| Formula | Space group | Method | Bulk resistivity times mean free path along the axis where the product is largest [×10⁻¹⁶ Ω m²] |
|---|---|---|---|
| LaCr2C2 | I4/mmm | DFT (r2SCAN) | 39.2 |
| AgIn2 intermetallic | No. 65 | DFT (r2SCAN) | 11.4 |